Within r2SCAN, an O interstitial defect (O_i) in B2 Ti1 (P6/mmm) (most stable position, O coordination: 1 B) is found to have a d_min(O-B) of 1.41 angstrom and a d(O–nearest ideal B site) of 1.21 angstrom.